Compound & Space group & Case & Method & Remark & Result \\
\hline
MgZrRhNi & F-43m & neutral zirconium-on-magnesium antisite, 32-atom supercell & MS0 & - & density of states within about 0.4 eV of the Fermi level 0.663 states/eV per atom \\
La2Ir4Sn3Ge & P-4m2 & neutral hydrogen in an interstitial position, 30-atom supercell & TASK & - & density of states within about 0.4 eV of the Fermi level 0.407 states/eV per atom \\
Hf4S3Se4Te & P3m1 & lutetium substituting for hafnium (site 2 of 4), 1/12 substitution & r²SCAN+SOC & - & density of states within about 0.4 eV of the Fermi level 0.138 states/eV per atom \\
VW3N4 & Pmm2 & neutral nitrogen-site vacancy (next to 2 V and 4 W), 32-atom supercell & AM05 & - & density of states within about 0.4 eV of the Fermi level 0.436 states/eV per atom \\
BaAg2 & Cmmm & lithium substituting for silver, 1/16 substitution & DFT (r2SCAN) & doubtful & density of states within about 0.4 eV of the Fermi level 0.407 states/eV per atom \\
Mg5GaSn & P4/mmm & mercury substituting for gallium, 1/8 substitution & DFT (r2SCAN) & doubtful & density of states within about 0.4 eV of the Fermi level 0.250 states/eV per atom \\
Y5Zr3N8 & R-3m & neutral zirconium-site vacancy, 32-atom supercell & DFT (PBEsol) & - & density of states within about 0.4 eV of the Fermi level 0.121 states/eV per atom \\
LaPt4Ni & P6/mmm & - & hybrid DFT (HSE06) & - & density of states within about 0.4 eV of the Fermi level 0.539 states/eV per atom; shear modulus (Hill average) 76.38 GPa; Young's modulus (Hill average) 201.7 GPa; elastic constant C11 281.3 GPa; elastic constant C12 145.9 GPa; elastic constant C13 127.1 GPa \\
Ca3NTe & Pm-3m & neutral tellurium-site vacancy, 40-atom supercell & DFT (PBEsol) & - & density of states within about 0.4 eV of the Fermi level 0.453 states/eV per atom \\
LaIrPtGa2 & Cmme & Cu substituting for Pt, 1 in 6 & hybrid DFT (HSE06) & - & density of states within about 0.4 eV of the Fermi level 0.398 states/eV per atom \\
Fe2SnBiO6 & R3 & cobalt substituting for iron (3-fold site), 1/8 substitution & DFT (PBEsol) & not the ground state & density of states within about 0.4 eV of the Fermi level 0.538 states/eV per atom; spin polarisation near the Fermi level -87.50 %; net spin moment of the cell 35 μB; largest spin moment on one atom 3.678 μB \\
ZrBi & P4/nmm & neutral carbon in an interstitial position, 32-atom supercell & optB88-vdW & - & density of states within about 0.4 eV of the Fermi level 0.596 states/eV per atom \\
Mo4NiCuAl10 & Pmmm & neutral aluminum-site vacancy (next to 6 Al, 2 Cu and 4 Mo), 32-atom supercell & hybrid DFT (HSE06) & - & density of states within about 0.4 eV of the Fermi level 0.223 states/eV per atom; spin polarisation near the Fermi level -31.01 %; net spin moment of the cell 3.72 μB; largest spin moment on one atom 0.975 μB \\
SrAg4 & I4/mmm & neutral silver-site vacancy (8-fold site), 25-atom supercell & WC & - & density of states within about 0.4 eV of the Fermi level 0.348 states/eV per atom \\
PdAl2 & Fm-3m & tungsten substituting for palladium, 1/16 substitution & DFT (PBEsol) & doubtful & density of states within about 0.4 eV of the Fermi level 0.377 states/eV per atom \\
Fe2Zr3Si4 & C2/m & titanium substituting for zirconium (13-fold site), 1/9 substitution & hybrid DFT (HSE06) & - & density of states within about 0.4 eV of the Fermi level 0.347 states/eV per atom \\